DFT results

DFT (r2SCAN) gives TiAu8Zn2 (C2/m) a sizes of spin moments (with spin-orbit coupling, Ti) of 0.30 μB.
DFT (r2SCAN) predicts that cubic La12Co6Sn intermetallic (Im-3) has a sizes of spin moments (with spin-orbit coupling, Co) of 0.90 μB and a net spin moment (with spin-orbit coupling) of 0.63 μB per formula unit.
r²SCAN+U predicts that trigonal cesium vanadium tungsten oxide CsV2WO8 (P-3m1) has a sizes of spin moments (with spin-orbit coupling, V) of 0.18 μB, a sizes of spin moments (with spin-orbit coupling, W) of 0.33 μB and a net spin moment (with spin-orbit coupling) of 0.99 μB per formula unit.
DFT (r2SCAN) gives tetragonal zinc ruthenium tantalum oxide ZnRuTaO6 (P42nm) a sizes of spin moments (with spin-orbit coupling, Ru) of 1.52 μB.
r²SCAN+U predicts that monoclinic lanthanum copper platinum oxide La2CuPtO6 (P21/c) has a sizes of spin moments (with spin-orbit coupling, Cu) of 0.68 μB and a net spin moment (with spin-orbit coupling) of 0.99 μB per formula unit.
r²SCAN+rVV10 predicts that monoclinic cesium copper protactinium sulfide Cs2Cu2PaS4 (C2/m) has a sizes of spin moments (with spin-orbit coupling, Pa) of 0.64 μB.
r²SCAN+U predicts that TlYPuCl6 (P-31c) has a sizes of spin moments (with spin-orbit coupling, Pu) of 5.27 μB and a net spin moment (with spin-orbit coupling) of 5.85 μB per formula unit.
DFT (r2SCAN) predicts that TiTaV4 (F-43m) has a sizes of spin moments (with spin-orbit coupling, Ti) of 0.14 μB, a sizes of spin moments (with spin-orbit coupling, V) of 0.16 μB and a net spin moment (with spin-orbit coupling) of 1.15 μB per formula unit.
r²SCAN+U+rVV10 predicts that tetragonal francium chromium bromide Fr2CrBr4 (I4/mmm) has a sizes of spin moments (with spin-orbit coupling, Cr) of 3.66 μB and a net spin moment (with spin-orbit coupling) of 4.00 μB per formula unit.
r²SCAN+U+rVV10 gives TlFeCl5 (P-1) a sizes of spin moments (with spin-orbit coupling, Fe) of 3.87 μB.
DFT (r2SCAN) gives orthorhombic lanthanum europium platinum germanide LaEuPt2Ge4 (Amm2) a sizes of spin moments (with spin-orbit coupling, Eu) of 6.74 μB.
DFT (r2SCAN) predicts that tetragonal titanium chromium bismuth antimonide Ti10CrBi4Sb (I422) has a sizes of spin moments (with spin-orbit coupling, Cr) of 2.53 μB.
r²SCAN+rVV10 predicts that rhombohedral lanthanum plutonium bromide LaPuBr6 (R-3) has a sizes of spin moments (with spin-orbit coupling, Pu) of 4.63 μB and a net spin moment (with spin-orbit coupling) of 4.86 μB per formula unit.
r²SCAN+rVV10 gives monoclinic uranium zirconium selenide UZrSe4 (C2/m) a sizes of spin moments (with spin-orbit coupling, U) of 1.83 μB and a net spin moment (with spin-orbit coupling) of 1.91 μB per formula unit.
r²SCAN+rVV10 predicts that KPb2NpCl8 (P2/m) has a sizes of spin moments (with spin-orbit coupling, Np) of 3.54 μB and a net spin moment (with spin-orbit coupling) of 3.87 μB per formula unit.
DFT (r2SCAN) predicts that monoclinic LiPtS2O8 (C2/m) has a sizes of spin moments (with spin-orbit coupling, Pt) of 0.53 μB.
DFT (r2SCAN) gives Mn2Ir5GeB2 (P4/mbm) a sizes of spin moments (with spin-orbit coupling, Mn) of 4.10 μB.
DFT (r2SCAN) gives rhombohedral silver mercury fluoride Ag6HgF12 (R-3) a sizes of spin moments (with spin-orbit coupling, Ag) of 0.39 μB, a sizes of spin moments (with spin-orbit coupling, F) of 0.12 μB and a net spin moment (with spin-orbit coupling) of 3.91 μB per formula unit.
r²SCAN+U+rVV10 gives Cs4TlMn3Br12 (Im-3m) a sizes of spin moments (with spin-orbit coupling, Tl) of 0.19 μB and a sizes of spin moments (with spin-orbit coupling, Mn) of 4.43 μB.
DFT (r2SCAN) gives orthorhombic CuSbF7 (Imma) a sizes of spin moments (with spin-orbit coupling, Cu) of 0.75 μB.
r²SCAN+U predicts that rhombohedral potassium cobalt actinium fluoride K2Co3AcF12 (R-3) has a sizes of spin moments (with spin-orbit coupling, Co) of 2.82 μB and a net spin moment (with spin-orbit coupling) of 9.99 μB per formula unit.
DFT (r2SCAN) gives Ac2RuO6H (P21/c) a sizes of spin moments (with spin-orbit coupling, Ru) of 1.54 μB.
DFT (r2SCAN) gives CsRb2PuF6 (P21/c) a sizes of spin moments (with spin-orbit coupling, Pu) of 4.22 μB and a net spin moment (with spin-orbit coupling) of 4.86 μB per formula unit.
DFT (r2SCAN) predicts that rhombohedral Eu2Au6Al3 intermetallic (R-3c) has a sizes of spin moments (with spin-orbit coupling, Eu) of 6.75 μB and a net spin moment (with spin-orbit coupling) of 13.87 μB per formula unit.
r²SCAN+rVV10 gives monoclinic Y2Ce2CI5 (C2/m) a sizes of spin moments (with spin-orbit coupling, Ce) of 0.94 μB.
r²SCAN+rVV10 gives rhombohedral PuSbCl6 (R-3) a sizes of spin moments (with spin-orbit coupling, Pu) of 4.54 μB and a net spin moment (with spin-orbit coupling) of 4.85 μB per formula unit.
DFT (r2SCAN) predicts that Fr2RbYbF6 (Fm-3m) has a sizes of spin moments (with spin-orbit coupling, Yb) of 0.89 μB and a net spin moment (with spin-orbit coupling) of 0.92 μB per formula unit.
r²SCAN+rVV10 gives monoclinic sodium yttrium neptunium selenide Na3Y2NpSe6 (C2/m) a sizes of spin moments (with spin-orbit coupling, Np) of 3.56 μB.
r²SCAN+rVV10 predicts that MnHf3Se8 (R-3m) has a sizes of spin moments (with spin-orbit coupling, Mn) of 3.43 μB and a net spin moment (with spin-orbit coupling) of 3.16 μB per formula unit.
r²SCAN+rVV10 predicts that rhombohedral rubidium osmium bromide RbOsBr6 (R-3m) has a sizes of spin moments (with spin-orbit coupling, Os) of 1.57 μB.
r²SCAN+U+rVV10 gives K2NiI4 (P-1) a sizes of spin moments (with spin-orbit coupling, Ni) of 1.57 μB.
r²SCAN+U+rVV10 gives monoclinic MnH2I2 (C2/m) a sizes of spin moments (with spin-orbit coupling, Mn) of 4.63 μB and a net spin moment (with spin-orbit coupling) of 5.00 μB per formula unit.